DFT results

crystal	case	theory	remark	result
low-density a-InGaZnO₄ model with ρ = 5.24 g·cm⁻³	O atom (bonded to 1 In and 2 Zn; to 2 In and 1 Zn without the defect; 2.63 Å from the defect) at an O vacancy holding one H (charge +1; as H on metal; the missing O was bonded to 1 In, 1 Ga and 1 Zn; nearest metals In at 2.1 Å, Zn at 2.4 Å, Ga at 3.3 Å, In at 3.5 Å and Zn at 3.7 Å)	LAK on r2SCAN geometries	such values missed their lab check; a learned potential made the glass; includes a lasting rearrangement of the glass; the sign means little, as η is near 1	¹⁷O QCC (C_Q) -3.96 MHz
amorphous multicomponent oxide with In, Ga and Zn cations in a mole ratio of 1:3:6	O atom (bonded to 1 In and 3 Zn; 3.52 Å from the defect) at interstitial H (charge +1; as a hydroxyl; nearest metals Ga at 2.4 Å, Zn at 2.4 Å, Ga at 2.6 Å, In at 2.9 Å and Ga at 3.1 Å)	HSE06 on r2SCAN geometries	such values missed their lab check; a learned potential made the glass	¹⁷O QCC (C_Q) 1.60 MHz
amorphous multicomponent oxide with In, Ga and Zn cations in a mole ratio of 2:2:1	O atom (bonded to 2 In and 1 Zn at 1.89 to 2.06 Å), undefected host, quenched structure no. 6	r2SCAN with semicore states	such values missed their lab check; a learned potential made the glass	¹⁷O QCC (C_Q) 5.44 MHz
amorphous ternary oxide containing indium and zinc in a mole ratio of 1 to 2	O atom (bonded to 1 In and 3 Zn; 2.91 Å from the defect) at an O vacancy holding one H (charge +1; as H on metal; the missing O was bonded to 4 In; nearest metals In at 1.9 Å, In at 2.2 Å, In at 2.5 Å, Zn at 2.9 Å and In at 2.9 Å)	LAK on r2SCAN geometries	such values missed their lab check; a learned potential made the glass	¹⁷O QCC (C_Q) -2.12 MHz
amorphous In-Ga-Zn oxide (In:Ga:Zn = 4:2:3)	O atom (bonded to 3 In and 1 Zn; 3.27 Å from the defect) at an O vacancy holding one H (charge -1; as H on metal; the missing O was bonded to 1 In, 1 Ga and 2 Zn; nearest metals In at 1.4 Å, In at 2.1 Å, In at 2.1 Å, Zn at 3.0 Å and Ga at 3.4 Å)	HSE06 on r2SCAN geometries	such values missed their lab check; a learned potential made the glass; metals trap two of the electrons, and in HSE06 such forms are almost never as stable as charge +1	¹⁷O QCC (C_Q) -2.61 MHz
a-Ga₂O₃	O atom (bonded to 3 Ga; 2.57 Å from the defect) at interstitial H (charge +1; as a hydroxyl; nearest metals Ga at 2.4 Å, Ga at 2.5 Å, Ga at 2.6 Å, Ga at 2.6 Å and Ga at 2.7 Å)	r2SCAN meta-GGA	such values missed their lab check; a learned potential made the glass	¹⁷O QCC (C_Q) 6.62 MHz; asymmetry parameter η of the electric field gradient tensor 0.37
amorphous ternary oxide containing indium and gallium in a mole ratio of 3 to 1	O atom (bonded to 4 In; 3.67 Å from the defect) at an O vacancy holding one H (charge +1; as H on metal; the missing O was bonded to 3 In and 1 Ga; nearest metals In at 2.0 Å, In at 2.2 Å, In at 2.3 Å, Ga at 2.9 Å and In at 3.7 Å)	r2SCAN meta-GGA	such values missed their lab check; a learned potential made the glass; the sign means little, as η is near 1	¹⁷O QCC (C_Q) -1.69 MHz; asymmetry parameter η of the electric field gradient tensor 0.93
amorphous In-Ga-Zn oxide (In:Ga:Zn = 5:1:6)	O atom (bonded to 3 In and 1 Zn at 2.05 to 2.18 Å), defect-free, quenched sample 1	r2SCAN with semicore states	such values missed their lab check; a learned potential made the glass	¹⁷O QCC (C_Q) -1.74 MHz
amorphous multicomponent oxide with In, Ga and Zn cations in a mole ratio of 1:1:4	O atom (bonded to 1 In, 1 Ga and 2 Zn; 2.89 Å from the defect) at an O vacancy (charge +2; the missing O was bonded to 1 In, 1 Ga and 1 Zn; nearest metals In at 2.3 Å, Zn at 2.5 Å, Ga at 2.7 Å, In at 3.4 Å and In at 3.5 Å)	r2SCAN meta-GGA	such values missed their lab check; a learned potential made the glass; the sign means little, as η is near 1	¹⁷O QCC (C_Q) 2.86 MHz; asymmetry parameter η of the electric field gradient tensor 0.94
amorphous In-Ga-Zn oxide (In:Ga:Zn = 2:3:1)	O atom (bonded to 2 In and 1 Ga; 3.71 Å from the defect) at an O vacancy (charge 0; the missing O was bonded to 2 In and 1 Ga; nearest metals In at 2.2 Å, In at 2.3 Å, Ga at 2.9 Å, In at 3.0 Å and Zn at 3.4 Å)	r2SCAN meta-GGA	such values missed their lab check; a learned potential made the glass; it may ionize in a larger cell	¹⁷O QCC (C_Q) 4.09 MHz; asymmetry parameter η of the electric field gradient tensor 0.89
amorphous In-Zn oxide (In:Zn = 1:3)	O atom (bonded to 2 In and 2 Zn; 3.54 Å from the defect) at an O vacancy (charge 0; the missing O was bonded to 2 In and 2 Zn; nearest metals Zn at 1.6 Å, Zn at 1.8 Å, In at 1.9 Å, In at 2.8 Å and Zn at 2.9 Å)	HSE06 on r2SCAN geometries	such values missed their lab check; a learned potential made the glass	¹⁷O QCC (C_Q) 1.72 MHz
amorphous multicomponent oxide with In, Ga and Zn cations in a mole ratio of 1:1:2	O atom (bonded to 1 Ga and 2 Zn; 3.34 Å from the defect) at an O vacancy holding two H (charge +2; as one H on metal and a hydroxyl; the missing O was bonded to 2 In and 2 Zn; nearest metals In at 2.0 Å, Zn at 2.5 Å, In at 2.8 Å, Zn at 3.1 Å and Zn at 3.5 Å)	r2SCAN meta-GGA	such values missed their lab check; a learned potential made the glass	¹⁷O QCC (C_Q) 5.03 MHz; asymmetry parameter η of the electric field gradient tensor 0.57
amorphous multicomponent oxide with In, Ga and Zn cations in a mole ratio of 2:1:1	O atom (bonded to 2 In and 1 Ga; to 3 In and 1 Ga without the defect; 3.20 Å from the defect) at interstitial H (charge -1; as a hydroxyl; nearest metals Ga at 2.5 Å, Ga at 2.6 Å, In at 2.8 Å, Ga at 3.1 Å and Ga at 3.1 Å)	LAK on r2SCAN geometries	such values missed their lab check; a learned potential made the glass; it may ionize in a larger cell; metals trap two of the electrons, and in HSE06 such forms are almost never as stable as charge +1; includes a lasting rearrangement of the glass	¹⁷O QCC (C_Q) 3.32 MHz
a-In₂O₃	O atom (bonded to 3 In; 3.67 Å from the defect) at interstitial H (charge +1; as a hydroxyl; nearest metals In at 2.6 Å, In at 2.6 Å, In at 2.9 Å, In at 3.0 Å and In at 3.2 Å)	HSE06 on r2SCAN geometries	such values missed their lab check; a learned potential made the glass; the sign means little, as η is near 1	¹⁷O QCC (C_Q) -4.26 MHz
amorphous multicomponent oxide with In, Ga and Zn cations in a mole ratio of 1:3:2	O atom (bonded to 2 In and 1 Zn; 2.97 Å from the defect) at an O vacancy (charge 0; the missing O was bonded to 2 Ga and 1 Zn; nearest metals Ga at 1.5 Å, Ga at 1.8 Å, Zn at 2.7 Å, Ga at 3.4 Å and Zn at 3.5 Å)	r2SCAN meta-GGA	such values missed their lab check; a learned potential made the glass	¹⁷O QCC (C_Q) 4.41 MHz; asymmetry parameter η of the electric field gradient tensor 0.14
amorphous multicomponent oxide with In, Ga and Zn cations in a mole ratio of 3:1:2	O atom (bonded to 2 In and 1 Ga at 1.81 to 2.14 Å), undefected host, quenched structure no. 1	r2SCAN with semicore states	such values missed their lab check; a learned potential made the glass	¹⁷O QCC (C_Q) 4.83 MHz